{"formula": "Ba3YTi2O9", "sg": "P-3m1", "xc": "r2SCAN", "energy of formation [eV/atom]": -3.29}
{"formula": "triclinic C15H10ClFO3S", "sg": "P-1, no. 2", "xc": "r²SCAN+rVV10", "energy of formation [eV/atom]": -0.23}
{"formula": "orthorhombic Ni-Ga compound Ni5Ga", "sg": "Cmmm, no. 65", "xc": "r2SCAN", "energy of formation [eV/atom]": -0.17}
{"formula": "rhombohedral sodium erbium thorium telluride Na3Er3ThTe8", "sg": "R-3m, no. 166", "xc": "r²SCAN+rVV10", "energy of formation [eV/atom]": -1.51}
{"formula": "hexagonal Nb4InC2O", "sg": "P-6m2, no. 187", "xc": "r2SCAN", "energy of formation [eV/atom]": -0.90}
{"formula": "monoclinic sodium silver tin fluoride NaAg2SnF8", "sg": "P2/m, no. 10", "xc": "r²SCAN+rVV10", "energy of formation [eV/atom]": -2.18}
{"formula": "monoclinic iron(II) carbonate", "sg": "C2/c, no. 15", "xc": "r²SCAN+U", "energy of formation [eV/atom]": -1.61, "experimental value": "FeCO3 (siderite, R-3c): formation enthalpy -747.68 kJ/mol, or -1.5498 eV/atom (298 K)"}
{"formula": "orthorhombic Y-Pt-Au compound Y2PtAu3", "sg": "Pmm2, no. 25", "xc": "r2SCAN", "energy of formation [eV/atom]": -0.87}
{"formula": "rhombohedral nickel rhodium boride NiRh3B3", "sg": "R-3, no. 148", "xc": "r2SCAN", "energy of formation [eV/atom]": -0.34}
{"formula": "tetragonal Zr-Rh-Cu compound Zr5Rh4Cu", "sg": "P4/mmm, no. 123", "xc": "r2SCAN", "energy of formation [eV/atom]": -0.67}
{"formula": "tetragonal calcium metastannate", "sg": "I4/mcm, no. 140", "xc": "r2SCAN", "energy of formation [eV/atom]": -2.43}
{"formula": "triclinic C11H15CuN3O5", "sg": "P-1, no. 2", "xc": "r²SCAN+rVV10", "energy of formation [eV/atom]": -0.40}
{"formula": "tetragonal chromium americium oxide CrAmO4", "sg": "I4_1/amd, no. 141", "xc": "r²SCAN+U", "energy of formation [eV/atom]": -2.53}
{"formula": "rhombohedral manganese rhodium selenide Mn3RhSe6", "sg": "R3, no. 146", "xc": "r2SCAN", "energy of formation [eV/atom]": -0.67}
{"formula": "triclinic C2H12Cl4N6Zn", "sg": "P-1, no. 2", "xc": "r²SCAN+rVV10", "energy of formation [eV/atom]": -0.60}
{"formula": "monoclinic Sr-Pt-Ag compound Sr2Pt2Ag", "sg": "C2/c, no. 15", "xc": "r2SCAN", "energy of formation [eV/atom]": -0.73}
{"formula": "orthorhombic Sc-Mg-Ag compound Sc2Mg3Ag", "sg": "Pmm2, no. 25", "xc": "r2SCAN", "energy of formation [eV/atom]": -0.04}
{"formula": "monoclinic thallium promethium erbium selenide Tl3PmEr2Se6", "sg": "C2/m, no. 12", "xc": "r²SCAN+rVV10", "energy of formation [eV/atom]": -1.59}
{"formula": "triclinic C8H15ClN4O3", "sg": "P-1, no. 2", "xc": "r²SCAN+rVV10", "energy of formation [eV/atom]": -0.39}
{"formula": "K2RhH2F8", "sg": "P21/c", "xc": "r2SCAN", "energy of formation [eV/atom]": -2.23}
{"formula": "C10H13ClN4O3", "sg": "P-1", "xc": "r²SCAN+rVV10", "energy of formation [eV/atom]": -0.34}
{"formula": "tetragonal Mg-Au compound MgAu8", "sg": "I4/mmm, no. 139", "xc": "r2SCAN", "energy of formation [eV/atom]": -0.18}
{"formula": "hexagonal magnesium platinum gallium silicide Mg4Pt2GaSi", "sg": "P-6m2, no. 187", "xc": "r2SCAN", "energy of formation [eV/atom]": -0.70}
{"formula": "Y2MoTe3O12", "sg": "Pnma", "xc": "r²SCAN+rVV10", "energy of formation [eV/atom]": -2.25}